{"compound": "GaAlSb2", "space_group": "R3m", "system": "(11-20) slab, 8.7 Å film", "method": "HSEsol", "EA [eV]": 3.95}
{"compound": "InAlSb2", "space_group": "P3m1", "system": "(11-20) slab, 4.5 Å film", "method": "PBEsol", "EA [eV]": 3.79}
{"compound": "MgSnI5Br", "system": "sheet", "method": "LDA", "remark": "doubtful", "EA [eV]": 5.67}
{"compound": "YScInN3", "space_group": "I4mm", "system": "(110) slab, 7.1 Å film", "method": "PBEsol", "EA [eV]": 3.09}
{"compound": "RuPdSi2", "space_group": "P2_1", "system": "(001) slab, 4.7 Å film", "method": "PBEsol", "EA [eV]": 4.76}
{"compound": "BiSbSe3", "space_group": "Pnma", "system": "(100) slab, 17.4 Å film", "method": "r2SCAN", "EA [eV]": 4.35}
{"compound": "Sc4AlN5", "space_group": "I4/mmm", "system": "(110) slab, 8.8 Å film", "method": "PBE", "EA [eV]": 2.98}
{"compound": "InGa2AsSb2", "space_group": "P3m1", "system": "(11-20) slab, 6.6 Å film", "method": "r2SCAN+D4", "EA [eV]": 4.46}